{"formula": "CdZnS2", "sg": "I-42d", "xc": "Stillinger-Weber (force field)", "elastic constant C44 [GPa]": 38.73, "Poisson's ratio (Voigt–Reuss–Hill average)": 0.295, "polycrystalline longitudinal sound velocity [km/s]": 5.089, "vt (polycrystal) [km/s]": 2.743, "Debye temperature from elastic constants [K]": 324.3}